First-principles data

NbOBr3 (P-421m) | r²SCAN+rVV10 and r²SCAN | elastic modulus c11 20.4 GPa | elastic modulus c12 13.1 GPa | elastic modulus c13 7.4 GPa | elastic modulus c33 83.7 GPa | elastic modulus c44 11.0 GPa | elastic modulus c66 12.2 GPa
AgPtPS₂ (Cmc2₁, No. 36) | r2SCAN | elastic modulus c44 11.1 GPa | elastic modulus c55 42.5 GPa | elastic modulus c66 28.8 GPa
RbGe₃NbO₉ (P-6c2, No. 188) | r2SCAN | elastic modulus c11 114 GPa | elastic modulus c12 25.6 GPa | elastic modulus c13 52.5 GPa | elastic modulus c33 163 GPa | elastic modulus c44 31.1 GPa
Mn3SnO8 (P63mc) | r²SCAN+U and HSE06 | elastic modulus c11 288 GPa | elastic modulus c12 93.0 GPa | elastic modulus c13 88.7 GPa | elastic modulus c33 203 GPa | elastic modulus c44 61.0 GPa
SiTe (silicon monotelluride) (Cmc2₁, No. 36) | r²SCAN+rVV10 and r²SCAN | elastic modulus c44 9.8 GPa | elastic modulus c55 9.3 GPa | elastic modulus c66 25.4 GPa
Cu2ZnIn2S5 (Cm) | r2SCAN | elastic modulus c11 123 GPa | elastic modulus c12 40.2 GPa | elastic modulus c13 58.2 GPa | elastic modulus c22 124 GPa | elastic modulus c23 60.5 GPa | elastic modulus c33 102 GPa
Cu2ZnSiSeS3 (Cm) | r2SCAN | elastic modulus c11 146 GPa | elastic modulus c12 43.1 GPa | elastic modulus c13 67.7 GPa | elastic modulus c22 137 GPa | elastic modulus c23 68.6 GPa | elastic modulus c33 113 GPa
SrGe₆N₈ (Imm2, No. 44) | r2SCAN | elastic modulus c11 204 GPa | elastic modulus c12 79.3 GPa | elastic modulus c13 39.9 GPa | elastic modulus c22 228 GPa | elastic modulus c23 64.3 GPa | elastic modulus c33 280 GPa
Sr2YAlS5 (Cmc21) | r2SCAN | elastic modulus c44 24.0 GPa | elastic modulus c55 38.6 GPa | elastic modulus c66 33.6 GPa
Pb₅ZrTi₄O₁₅ (PZT 20/80) (Cmm2, No. 35) | r2SCAN | elastic modulus c44 50.6 GPa | elastic modulus c55 50.3 GPa | elastic modulus c66 66.3 GPa
dysprosium silver telluride (DyAgTe₂) (P-42₁m, No. 113) | r²SCAN+rVV10 and r²SCAN | elastic modulus c11 71.1 GPa | elastic modulus c12 34.3 GPa | elastic modulus c13 39.5 GPa | elastic modulus c33 65.8 GPa | elastic modulus c44 28.2 GPa | elastic modulus c66 39.7 GPa
zinc manganese tin oxide (ZnMn₂SnO₆) (R3, No. 146) | r²SCAN+U and HSE06 | elastic modulus c15 -5.2 GPa
Ag₂CdSiSe₃S (Cm, No. 8) | r²SCAN+rVV10 and r²SCAN | elastic modulus c46 -0.2 GPa
Zn(IO₃)₂ (zinc iodate) (P2₁, No. 4) | r2SCAN | elastic modulus c44 25.7 GPa | elastic modulus c55 26.3 GPa | elastic modulus c66 17.9 GPa | elastic modulus c15 0.6 GPa | elastic modulus c25 -0.8 GPa | elastic modulus c35 -1.6 GPa
Co2Mn3O8 (Pmn21) | r²SCAN+U and PBEsol+U | elastic modulus c44 32.4 GPa | elastic modulus c55 48.5 GPa | elastic modulus c66 109 GPa
strontium calcium molybdenum oxide (SrCaMo₂O₈) (I-4m2, No. 119) | r2SCAN | elastic modulus c11 138 GPa | elastic modulus c12 27.6 GPa | elastic modulus c13 41.7 GPa | elastic modulus c33 155 GPa | elastic modulus c44 24.8 GPa | elastic modulus c66 6.9 GPa
LiFeP₂O₇ (lithium iron(III) pyrophosphate) (P2₁, No. 4) | r²SCAN+U and HSE06 | elastic modulus c11 147 GPa | elastic modulus c12 39.4 GPa | elastic modulus c13 47.1 GPa | elastic modulus c22 123 GPa | elastic modulus c23 49.1 GPa | elastic modulus c33 130 GPa
YInGeS4 (P21) | r²SCAN+rVV10 and r²SCAN | elastic modulus c11 77.7 GPa | elastic modulus c12 14.1 GPa | elastic modulus c13 14.2 GPa | elastic modulus c22 73.6 GPa | elastic modulus c23 9.4 GPa | elastic modulus c33 41.3 GPa
Cu₂CdSiSe₂S₂ (Fmm2, No. 42) | r2SCAN | elastic modulus c44 36.4 GPa | elastic modulus c55 38.6 GPa | elastic modulus c66 17.5 GPa
lead tin telluride (PbSnTe₂) (R3m, No. 160) | r²SCAN+rVV10 and r²SCAN | elastic modulus c11 55.8 GPa | elastic modulus c12 23.4 GPa | elastic modulus c13 17.8 GPa | elastic modulus c33 38.8 GPa | elastic modulus c44 14.7 GPa | elastic modulus c14 -5.5 GPa
CaB₅O₇F₃ (Cmc2₁, No. 36) | r2SCAN | elastic modulus c11 196 GPa | elastic modulus c12 9.3 GPa | elastic modulus c13 16.4 GPa | elastic modulus c22 107 GPa | elastic modulus c23 16.2 GPa | elastic modulus c33 76.5 GPa
MgGa₂SiAs₄ (I-42m, No. 121) | r2SCAN | elastic modulus c11 108 GPa | elastic modulus c12 48.8 GPa | elastic modulus c13 52.1 GPa | elastic modulus c33 98.4 GPa | elastic modulus c44 51.9 GPa | elastic modulus c66 48.5 GPa
magnesium zinc tin arsenide (MgZnSn₂As₄) (I-4, No. 82) | r²SCAN+rVV10 and r²SCAN | elastic modulus c11 83.3 GPa | elastic modulus c12 47.0 GPa | elastic modulus c13 47.4 GPa | elastic modulus c33 86.8 GPa | elastic modulus c44 39.2 GPa | elastic modulus c66 38.6 GPa
Ag₂SnSiS₄ (Pmn2₁, No. 31) | r2SCAN | elastic modulus c11 120 GPa | elastic modulus c12 31.4 GPa | elastic modulus c13 33.7 GPa | elastic modulus c22 61.2 GPa | elastic modulus c23 22.8 GPa | elastic modulus c33 73.3 GPa